First-principles data

- C3Gd2Mo2 (space group C2/m): r2SCAN magnetization M 0.00 Bohr magnetons per atom
- Mg2PSe (space group Cm): r2SCAN theoretical direct gap E_g^dir 1.53 eV
- BiF6Ga (space group R-3): HSE06 theoretical direct gap E_g^dir 6.67 eV, theoretical energy gap including spin-orbit interaction 5.68 eV, theoretical smallest same-k valence-to-conduction gap with SOC 5.94 eV
- B4HoRe (space group Pbam): r2SCAN avg. Bader vol. (Ho) 13.2 Å3, avg. Bader vol. (Re) 14.5 Å3, avg. Bader vol. (B) 8.5 Å3